DFT results

r²SCAN run on ZnAuPdBa (R3m) finished: absorption cross section per unit volume of a small sphere in water from 400 to 700 nm = 26 μm²/μm³, absorption cross section per unit volume of a small sphere in water from 700 to 1350 nm = 6.0 μm²/μm³